First-principles data

Within DFT (r2SCAN), tetragonal SrCaLa$_4$C$_2$Sn$_2$ (I4/mmm, no. 139) is found to have a cell volume per atom of 28 A^3/atom.
wurtzite MgSe was studied in PET-OMat-S+D3(BJ) (machine-learned potential), where its mean phonon thermal conductivity κ$_{ph}$ at a temperature of 300 K equals 15.46 W/(m·K), its phonon thermal conductivity perpendicular to the c-axis at 300 K equals 15.08 W/(m·K), its κ$_{ph}$ ∥ c at 300 K equals 16.24 W/(m·K) and its mean phonon thermal conductivity κ$_{ph}$ at 300 K, excluding phonon-isotope scattering equals 16.51 W/(m·K).